Computed values

Calculations on Y2CS (R3m, rhombohedral) ((11-20) in-plane biaxial strain of -1.5%) with PBEsol yield a volume of 18.1 Å³/atom.
With PBEsol, we obtain for Pd2NiSn4 (R-3m, rhombohedral) a volume of 19.9 Å³/atom.
With LDA, we obtain for CO2 (R-3c, rhombohedral) a lowest optical phonon at the zone centre (negative if imaginary) of -47.09 cm⁻¹.
With SevenNet-l3i5 (machine-learned potential), we obtain for Ti2N2O (C2/m, monoclinic) a lowest optical phonon at the zone centre (negative if imaginary) of 125.9 cm⁻¹.
With r²SCAN, we obtain for NaIrTe2 (P63/mmc) (+0.75% biaxial strain in the (0001) plane) a volume of 26.3 Å³/atom.
With PBEsol, we obtain for MgPt2Si2 (C2/m, monoclinic) a lowest optical phonon at the zone centre (negative if imaginary) of 99.52 cm⁻¹, an electron-phonon coupling constant λ of 0.398 and an electrons' mean free path at 300 K of 8.658 nm.
Calculations on Ga5N4P (Imm2, orthorhombic) with PET-MAD-S 1.6 (machine-learned potential) yield a volume of 12.8 Å³/atom.
Calculations on ScCuAg (I4mm, tetragonal) with PBEsol (remark: without LO-TO splitting) yield a highest zone-center phonon frequency of 243 cm-1.
Calculations on BaMg2Ge2 (I4/mmm, tetragonal) (in the BaMg2Au2 lattice) with BEEF-vdW yield a density of states within about 0.2 eV of the Fermi level of 0.583 states/eV per atom.
With LDA, we obtain for GeIBr (Pmn21, orthorhombic) a volume of 31.0 Å³/atom.
With LDA, we obtain for ordered Mg0.8Hg0.2O (I4/m, tetragonal) a shear modulus (Hill average) of 94.05 GPa, a Young's modulus (Hill average) of 236.0 GPa, an elastic constant C11 of 270.3 GPa, an elastic constant C12 of 101.7 GPa and an elastic constant C13 of 106.2 GPa.
With r²SCAN, we obtain for ordered Ba0.75Ca0.25 (Pmm2, orthorhombic) a volume of 59.1 Å³/atom.
Calculations on ordered MgSe0.25Te0.75 (R3m, rhombohedral) with PET-OMAD-S (machine-learned potential) yield a volume of 31.4 Å³/atom.
With PBEsol, we obtain for Ba3La4O9 (R3, rhombohedral) a shear modulus (Hill average) of 31.07 GPa, a Young's modulus (Hill average) of 84.13 GPa, an elastic constant C11 of 148.0 GPa, an elastic constant C12 of 83.90 GPa, an elastic constant C13 of 61.31 GPa and an elastic constant C33 of 154.7 GPa.
Calculations on ZnHg2Te3 (I212121) with PET-OMat-S (machine-learned potential) yield a formation energy of -0.16 eV/atom.
With LDA, we obtain for CaRu3B2 (P6/mmm) a volume of 12.6 Å³/atom.
Calculations on BaHfBi2 (R-3m, rhombohedral) ((0001) in-plane biaxial strain of -2%) with r²SCAN yield a density of states within about 0.2 eV of the Fermi level of 0.198 states/eV per atom, a mean Fermi velocity of 5.926 10⁵ m/s, an energy relative to the unstrained cell of 6.263 meV/atom and a mean in-plane stress, positive in tension of -1.506 GPa.
Calculations on CdHgZn2S4 (Cm) with Stillinger-Weber (force field) yield a volume of 22.3 Å³/atom.
Calculations on ordered Ge0.25Si0.75 (P-6m2, hexagonal) with PBEsol yield a volume of 20.6 Å³/atom.
With vdW-DF-C09, we obtain for Cs2ZnSnTe4 (I-42m) a hole mass (harmonic mean over directions) of 0.455 m_e.
Calculations on Ir2B3 (P63/mmc, hexagonal) with r²SCAN yield a density of states within about 0.2 eV of the Fermi level of 0.204 states/eV per atom.
With PBEsol, we obtain for WMoIrAl (Pmmm, orthorhombic) a density of states within about 0.2 eV of the Fermi level of 0.477 states/eV per atom, a shear modulus (Hill average) of 107.6 GPa, a Young's modulus (Hill average) of 284.8 GPa, a Drude plasma energy (mean over directions) of 4.681 eV, a resistivity times mean free path, ρλ (mean over directions) of 11.97 10⁻¹⁶ Ω m² and a Poisson's ratio (Hill average) of 0.323.
With PBEsol, we obtain for Zn2PdNi (P4/mmm, tetragonal) a bulk modulus of 168 GPa.
With PET-OMat-S (machine-learned potential), we obtain for Sr2OTe (P4/nmm) a volume of 27.8 Å³/atom.